First-principles data

We ran HSE06 ΔSCF on r2SCAN+rVV10 geometries on a surface O atom (bonded to Si, and to Ga of the adsorbate; 0.3 Å below the adsorbate-free surface's top heavy atom) beside the adsorbed product of the step O-Ga(NMe2)2* + H → O-Ga(NMe2)(NMeCH2)* + H2 (earlier: Ga(NMe2)3 monomer binds at O-H and loses NMe2 as HNMe2) on α-cristobalite SiO$_{2}$(101) with 4.9 Q³ silanols/nm² (θ = 0.61 nm⁻²) (remark: its lab check passed, but had no case like this; the product may have lower forms) and found that its core-level O 1s binding energy (from the vacuum level of the adsorbate-free surface, calibrated to one measured line) is 536.82 eV and its core-level O 1s binding-energy shift (relative to the substrate's own line) is -1.13 eV.